compound	symmetry	case	method	remark	substitution energy [eV]
Mg$_3$Y$_3$RhCuZn	P3, #143	substitutional Zr impurity at the Y site ($\mathrm{Zr_{Y}}$), 1 of 9 replaced	HSE06	-	0.5
Ru$_6$NiAl$_7$	R$\bar{3}$, #148	substitutional Zn impurity at the Al site ($\mathrm{Zn_{Al}}$) (next to 1 Ni and 7 Ru), 1 of 14 replaced	PET-OMat-S (machine-learned potential)	-	1.6
Hf2Si	I4/mcm	Mg substituting for Si, 1 in 8	r²SCAN+D3(BJ)-ATM	-	3.7
Cd$_5$Hg$_3$Se$_4$Te$_4$	Pm, #6	substitutional Ga impurity at the Hg site ($\mathrm{Ga_{Hg}}$) (site 1 of 3), 1 of 6 replaced	r²SCAN	-	-0.1
Ga$_3$Al$_2$N$_2$As$_3$	Cm, #8	substitutional Be impurity at the Al site ($\mathrm{Be_{Al}}$) (next to 2 N), 1 of 8 replaced	PBEsol	doubtful	0.9
NaTl$_2$AlF$_6$	Fm$\bar{3}$m, #225	substitutional Hg impurity at the Tl site ($\mathrm{Hg_{Tl}}$), 1 of 8 replaced	LDA	doubtful: it includes the strain energy of another functional's geometry	2.5
K$_2$ScTlI$_6$	R3, #146	substitutional Te impurity at the I site ($\mathrm{Te_{I}}$) (site 2 of 2), 1 of 24 replaced	LDA	doubtful: it includes the strain energy of another functional's geometry	2.5
fluorite-type PtAl2	Fm-3m	Mn substituting for Al, 1 in 16	LDA	doubtful: it includes the strain energy of another functional's geometry	2.1
Ni5B3	Fmmm	Pt substituting for Ni (4-fold site), 1 in 20	PET-OMat-S (machine-learned potential)	-	1.1
BaMnGa$_3$	P4/mmm, #123	substitutional Ge impurity at the Ga site ($\mathrm{Ge_{Ga}}$), 1 of 18 replaced	HSE06	doubtful: it includes the strain energy of another functional's geometry	0.0
WVS2Te2	P-6m2	Sb atom occupying a vanadium lattice site (Sb_V), 1 in 4	PET-OMat-S (machine-learned potential)	doubtful: it includes the strain energy of another functional's geometry	3.2
MnGa$_5$	I4/mcm, #140	substitutional In impurity at the Ga site ($\mathrm{In_{Ga}}$) (9-fold site), 1 of 20 replaced	PBEsol	-	0.3
BaPtPdAl$_2$	Cmme, #67	substitutional Rb impurity at the Ba site ($\mathrm{Rb_{Ba}}$), 1 of 6 replaced	PBEsol	-	1.9
RuSn$_2$	I4/mcm, #140	substitutional Bi impurity at the Ru site ($\mathrm{Bi_{Ru}}$), 1 of 8 replaced	PBEsol	-	2.1
SnGeSe$_2$	P3m1, #156	substitutional Li impurity at the Ge site ($\mathrm{Li_{Ge}}$) (site 2 of 3), 1 of 9 replaced	r²SCAN	-	-2.0
FeRh$_4$Si$_2$	R$\bar{3}$m, #166	substitutional Cr impurity at the Fe site ($\mathrm{Cr_{Fe}}$), 1 of 4 replaced	r²SCAN	-	0.4
Zr3Ti3Sn2Si	P-62m	Hf substituting for Zr, 1 in 9	GAM	doubtful: it includes the strain energy of another functional's geometry	0.2
H$_2$CuSeO$_5$	P$\bar{1}$, #2	substitutional S impurity at the O site ($\mathrm{S_{O}}$) (site 5 of 5), 1 of 20 replaced	HSE06	doubtful: it includes the strain energy of another functional's geometry	2.2
WC-type niobium(III) nitride	P$\bar{6}$m2, #187	substitutional Sb impurity at the Nb site ($\mathrm{Sb_{Nb}}$), 1 of 18 replaced	r²SCAN	-	5.8
ZrMn$_2$Pd$_9$	P4/mmm, #123	substitutional Cd impurity at the Pd site ($\mathrm{Cd_{Pd}}$) (site 4 of 4), 1 of 18 replaced	r²SCAN	doubtful: it includes the strain energy of another functional's geometry	0.0
Nb$_3$Si$_2$	P4/mbm, #127	substitutional Mn impurity at the Si site ($\mathrm{Mn_{Si}}$), 1 of 12 replaced	HSE06	doubtful	2.2
In$_4$Ga$_3$As$_6$Sb	Cm, #8	substitutional Sn impurity at the As site ($\mathrm{Sn_{As}}$) (site 2 of 6), 1 of 18 replaced	HSE06	doubtful: it includes the strain energy of another functional's geometry	1.8
Co$_3$Si	P6$_3$/mmc, #194	substitutional Ta impurity at the Co site ($\mathrm{Ta_{Co}}$), 1 of 18 replaced	HSE06	-	-0.8
ZrMoSe$_3$Te	P3m1, #156	substitutional P impurity at the Se site ($\mathrm{P_{Se}}$) (site 3 of 3), 1 of 12 replaced	rVV10	-	1.2
Bi$_2$STeCl$_2$	P3m1, #156	substitutional I impurity at the Cl site ($\mathrm{I_{Cl}}$) (site 1 of 2), 1 of 8 replaced	LDA	doubtful: it includes the strain energy of another functional's geometry	0.6
Be4SeTe3	P-4m2	Bi substituting for Te (site 1 of 2), 1 in 24	r²SCAN+rVV10	doubtful: it includes the strain energy of another functional's geometry	2.7
famatinite-type Cu$_3$AsSe$_4$	-	substitutional Na impurity at the Cu site ($\mathrm{Na_{Cu}}$) (site 2 of 2), 1 of 15 replaced	BEEF-vdW	doubtful: it includes the strain energy of another functional's geometry	-1.0
Pt$_3$B	P6$_3$22, #182	substitutional P impurity at the B site ($\mathrm{P_{B}}$), 1 of 6 replaced	WC	doubtful: it includes the strain energy of another functional's geometry	0.4
Y$_2$IrRh	Fm$\bar{3}$m, #225	substitutional Ni impurity at the Ir site ($\mathrm{Ni_{Ir}}$), 1 of 8 replaced	PET-OMat-S (machine-learned potential)	-	1.0
SnGe$_4$SiN$_8$	I$\bar{4}$, #82	substitutional Al impurity at the Ge site ($\mathrm{Al_{Ge}}$), 1 of 8 replaced	r²SCAN	-	-1.5
Mo3ReSe8	Imm2	P atom occupying a Se lattice site (P_Se) (site 4 of 4), 1 in 16	mBEEF	doubtful: it includes the strain energy of another functional's geometry	-0.2
PtIn$_5$	Fmmm, #69	substitutional Sn impurity at the In site ($\mathrm{Sn_{In}}$) (site 2 of 3), 1 of 20 replaced	PBEsol	doubtful	0.2